First-principles data

pristine Mo(110), band of the wag of CH2 bonded to C and S (mixed with the rock of CH3 bonded to C; one mode per cell) at the reacting site after the step EtSH → SEt* + H* (EtSH dissociates at a bond to H), simulation cell of 1.1 nm² / PBEsol (remark: not checked against measurements; the product may have lower forms) / IR intensity per cell from the dynamic dipole normal to the surface: 5.8 km/mol
4H-SiC, Oᵢ, μ_i = μ_i(pure element) for every species / HSE06 (remark: a lower state may be missing; not checked against measurements) / formation energy ΔE_f with the Fermi level at the center of the bandgap: 1.22 eV / most stable charge state with the Fermi level at midgap: 0.00 e / E_f(q = 0, E_F = E_VBM): 1.22 eV / E_f(q = -2, E_F = E_VBM): 6.14 eV
Ga-doped wurtzite Al₀.₈₃Sc₀.₁₇N with Ga on 50% of cation sites, no applied stress, one SQS realization with cell contents Ga₂₄Al₁₆Sc₈N₄₈ / PBEsol (remark: the same calculation in r2SCAN+rVV10 missed its lab check) / piezoelectric coupling coefficient k_t^2: 6.2 %
SiHBr(ads) → SiH(ads) + Br(ads) on Si-terminated NbSi₂(10-12) / rev-vdW-DF2 (remark: not checked against measurements) / reaction energy with each species adsorbed separately: -0.63 eV
beta-Si₃N₄, Re_{Si}, total spin moment of 1 μB in the -4 charge state and 2 μB in the -5 charge state, with a metastable structure in the -4 charge state / HISS (remark: one charge is never the lowest (negative U); a lower electronic state was found; an unsure charge correction; such values missed their lab check) / luminescence band width at 0 K for capture of an electron by the defect with charge -4: 0.52 eV / PL FWHM (0 K, hole capture, initial charge -5): 0.51 eV
aqueous equilibrium [Bi(H2O)8]³⁺ + C6H5O7³⁻ ⇌ [Bi(C6H5O7)(H2O)4] + 4 H2O, ligand, in any protonation state: citrate / LC-ωPBE-D3(BJ)/SMD//B3LYP-D4 with no outer waters (remark: the same calculation in ωB97M-V/SMD missed its lab check; the method's mean absolute error on like measurements is 8.8 log units) / log K for binding at 25 °C: 34.5
theta-Al2O3 in C2/m, vacancy of Al next to a vacancy of O, charge +1, spin 1, on the Al site with 4 O at a mean 1.77 Å and the O site with 3 Al at a mean 1.83 Å, about C1 symmetry, nucleus: O with 3 Al at 1.79 to 1.94 Å, 4.8 Å from the atom with the most spin / HSE06 / a_iso(¹⁷O): -25.0 MHz / electron–nuclear dipolar coupling constant T for ¹⁷O (A∥ = A_iso + 2T): -39.1 MHz / nuclear quadrupole coupling constant of ¹⁷O: -6.66 MHz / quadrupole asymmetry parameter: 0.44 / Voronoi spin population of the atom: 0.477 electrons / site-projected net spin of s character (PAW sphere): 0.010 electrons
wurtzite CdSe in P63mc, Si on Cd's site / r2SCAN+rVV10 / Bader charge of the Si atom in charge state +2: 2.14 e
amorphous In-Ga-Zn oxide (In:Ga:Zn = 4:1:1), O atom (bonded to 4 In at 2.15 to 2.19 Å), defect-free, quenched sample 4 / HSE06 on r2SCAN geometries (remark: such values missed their lab check; a learned potential made the glass) / nuclear quadrupole coupling constant C_Q of ¹⁷O: 1.35 MHz
pristine Pt(111), MoCl5 adsorbed on a full inhibitor layer of acetylacetone (enol) (bound by Hacac → C5H7O2* + ½ H2; 2.4 per nm²), less one molecule per cell,, supercell area of 1.67 nm² / transition-state theory on r2SCAN+rVV10 (remark: not checked against measurements; with estimated vibrations) / molecular desorption activation energy from the local Arrhenius slope at 400 °C: 3.09 eV / log₁₀ of the Arrhenius prefactor for desorption of the intact molecule, in s⁻¹, at 400 °C: 18.2 / base-10 logarithm of the rate constant for desorption of the intact molecule in s⁻¹ at 250 °C: -11.6 / base-10 logarithm of the rate constant for desorption of the intact molecule in s⁻¹ at 400 °C: -5.0 / base-10 logarithm of the rate constant for desorption of the intact molecule in s⁻¹ at 550 °C: -0.8
SiHBr(ads) → SiH(ads) + Br(ads) on Si-terminated TaSi₂(10-12) / rev-vdW-DF2 (remark: this method missed its lab check; the surface itself rearranges) / activation barrier relative to the adsorbed reactant: 0.60 eV
polar o-ZrO₂ with 6.25% of the cations replaced by Ti, polar-phase (111) in-plane lattice, ε_∥ = -3%, this phase in its lowest-energy epitaxial orientation, single quasirandom Zr₃₀Ti₂O₆₄ supercell / r2SCAN (remark: not checked against measurements) / shortest pseudocubic lattice parameter: 5.009 Å / pseudocubic lattice parameter b_pc, with a_pc ≤ b_pc ≤ c_pc: 5.025 Å / maximum pseudocubic lattice parameter: 5.208 Å
alpha-quartz SiO₂, nearest-neighbor N_{O}–Hᵢ pair, charge +1, spin 1/2, about C1 symmetry, nucleus: O with 2 Si at 1.59 to 1.63 Å, 2.62 Å from the atom with the most spin / r2SCAN on HSE06 geometries / nuclear quadrupole coupling constant of ¹⁷O: -4.82 MHz / Voronoi spin population of the atom: 0.028 electrons
A-La₂O₃, Al_{La}, total magnetic moment 0 μB for q = 0 and 1 μB for q = -1 / HSE06 (remark: depends on the cell's size; from an extrapolated curve; such barriers missed their lab check, and real ones can be far lower) / non-radiative electron-capture barrier by Marcus theory, starting from charge state 0: 0.08 eV
Ti at the symmetric Σ7 (21-30)[0001] tilt GB in hexagonal close-packed Ru, substitutional at Ru site, 1.64 solute atoms/nm² / r2SCAN + Landauer transport (remark: this method missed its lab check on pure metals' clean boundaries; may not be converged) / solute-induced increase in specific grain boundary resistance: 0.087 fΩ m² / areal resistance: 0.663 fΩ m² / mean electron reflectance: 49.3 % / G/A (Landauer): 0.7440 ×10¹⁵ S/m²
MgF2(110), ligand transfer F* + Hacac → acac* + HF, which hands acac to a top Mg atom (originally bonded to 5 F), 1.58 nm² cell / ωB97M-V//r2SCAN+rVV10 (remark: r2SCAN+rVV10 missed its lab check on barriers; a lower path may exist; no saddle was found; the product has a lower form) / activation energy E_a, referenced to the adsorbed state: 2.33 eV